DFT results

* an O vacancy near the interface of amorphous Y2O3 on amorphous SiO2, 3.7 Å into the amorphous Y2O3 from interface 1, at a site bonded to 3 Y: HSE06 (remark: one site in one model; this method missed its lab check) (+1/0) charge transition level above the a-Y2O3 VBM 3.95 eV, conduction band minimum of amorphous Y2O3 minus the (+1/0) charge transition level 1.21 eV, (+1/0) charge transition level above the a-SiO2 VBM 5.51 eV, conduction band minimum of amorphous SiO2 minus the (+1/0) charge transition level 1.97 eV